- BeMnTe2 in I-42d: RS-DDH magnetic moment per atom 0.00 μB per atom
- Pd8Li in I4/mmm, in the Pd8Cu lattice: DFT-PBEsol electronic density of states near the Fermi level (within about 0.2 eV) 1.290 states/eV per atom, polycrystalline shear modulus in the Voigt-Reuss-Hill approximation 63.60 GPa, VRH-averaged elastic modulus E 170.5 GPa, second-order elastic constant C11 286.0 GPa, second-order elastic constant C12 96.46 GPa, second-order elastic constant C13 151.9 GPa